Computed values

Q: What does r²SCAN give for an O atom (bonded to 4 In; 2.99 Å from the defect) at an O vacancy holding two H (charge 0; as two H on metals; the missing O was bonded to 2 In and 1 Ga; nearest metals Ga at 1.8 Å, In at 2.3 Å, In at 2.4 Å, Ga at 3.2 Å and Ga at 3.4 Å) in amorphous InGaZnO4 of low density (5.24 g/cm³) (remark: not checked against measurements; a learned potential made the glass; with the core hole its sign may differ)?
A: The initial-state chemical shift of the O 1s binding energy from its mean in the defect-free film is 0.17 eV and the O 1s BE shift (initial state only, same atom, defective minus pristine) is 0.17 eV.